DFT results

Within HSEsol, Zn5Cd3S8 in P3m1 (+3% strain applied along the [1-100] axis) is found to have a calculated band gap of 2.17 eV.